Computed values

compound, symmetry, case, theory, E_vac − E_VBM [eV]
CsCuO, I4/mmm, (110) surface, r²SCAN, 2.2
Sc2W3O12, Pbcn, (100) surface, r²SCAN, 8.5
(11-20)-oriented HgGa4Sb4Te surface, "R3m, No. 160", -, r2SCAN+rVV10, 4.8
(100)-oriented BaBi2O4 surface, "C2/m, No. 12", -, r²SCAN, 5.0